Li$_{4}$SeO$_{5}$ (001) (C2/c, monoclinic), slab thickness = 3.9 Å / DFT-HSE06 / calculated E$_{g}$: 4.79 eV